First-principles data

| Crystal | Space group | System | Theory | Remark | Result |
|---|---|---|---|---|---|
| trigonal MgAl2GeO6 | No. 164 | under biaxial strain of -1.6% in the (0001) plane | PET-OMAD-S+D3(BJ) (machine-learned potential) | - | energy relative to the unstrained cell 7.161 meV/atom; mean in-plane stress, positive in tension -7.098 GPa |
| rhombohedral Al4B3P3As4 | No. 160 | under uniaxial strain of +1.5% in the [0001] direction, other dimensions fixed | DFT (PBEsol) | - | energy relative to the unstrained cell 2.841 meV/atom; uniaxial stress, positive in tension 3.394 GPa |
| A15 trimolybdenum silicide | - | under biaxial strain of -1.5% in the (001) plane | r2SCAN meta-GGA | - | energy relative to the unstrained cell 12.29 meV/atom; mean in-plane stress, positive in tension -9.047 GPa |
| monoclinic gallium sesquisulfide | - | +3.6% biaxial strain parallel to (001), zero out-of-plane strain | PET-OMat-S (machine-learned potential) | - | energy relative to the unstrained cell 10.99 meV/atom; mean in-plane stress, positive in tension 2.102 GPa |
| CaTiP2O8 | C2/m | +3.6% biaxial strain in the (100) plane | r2SCAN meta-GGA | doubtful: two programs disagree under PBEsol | energy relative to the unstrained cell 17.94 meV/atom |
| tetragonal ordered NbCoSi0.5Ge0.5 | No. 115 | +1.2% [001] uniaxial strain | r2SCAN meta-GGA | - | energy relative to the unstrained cell 1.819 meV/atom; uniaxial stress, positive in tension 3.328 GPa |
| TiCl3 | - | sheet, +1% uniaxial strain along a shortest lattice vector | DFT (PBEsol) | doubtful | energy relative to the unstrained cell 4.606 meV/atom; uniaxial stress, positive in tension -0.076 N/m |
| trigonal ordered HgBeSe0.5Te1.5 | No. 156 | under biaxial strain of +2.4% in the (10-10) plane | DFT (PBEsol) | - | energy relative to the unstrained cell 8.817 meV/atom; mean in-plane stress, positive in tension 2.204 GPa |
| PtSn4-type IrSn4 | - | under biaxial strain of -3.6% in the (010) plane | r2SCAN meta-GGA | - | energy relative to the unstrained cell 33.20 meV/atom; mean in-plane stress, positive in tension -7.016 GPa |
| monoclinic Hf2N2O | No. 12 | under biaxial strain of +2% in the (001) plane | r2SCAN meta-GGA | doubtful | energy relative to the unstrained cell 11.54 meV/atom |
| cubic Mg6Si2NF | No. 225 | under biaxial strain of +0.8% in the (111) plane | DFT-LDA | - | energy relative to the unstrained cell 0.873 meV/atom; mean in-plane stress, positive in tension 1.251 GPa |
| rock-salt tin(II) telluride | No. 225 | -2.4% [001] uniaxial strain | PET-MAD-S 1.6 (machine-learned potential) | - | energy relative to the unstrained cell 6.326 meV/atom; uniaxial stress, positive in tension -2.714 GPa |